We ran transition-state theory on optB88-vdW//r2SCAN+rVV10 on AlCl3 adsorbed on a full inhibitor layer of (dimethylamino)trimethylsilane (bound by SiMe3(NMe2) + H* → SiC3H9* + C2H7N; 2.8 per nm²) on amorphous SiO2 with 4.1 OH per nm² (1.45 nm² cell) (remark: not checked against measurements; one patch of a glass that a learned potential made; the slab has a lower form; with estimated vibrations) and found that its Arrhenius E_des for intact molecular desorption at 250 °C is 0.86 eV, its log10 of the molecular desorption rate constant in s⁻¹ at 150 °C is 7.3, its log10 of the molecular desorption rate constant in s⁻¹ at 250 °C is 9.3 and its log10 of the molecular desorption rate constant in s⁻¹ at 350 °C is 10.6.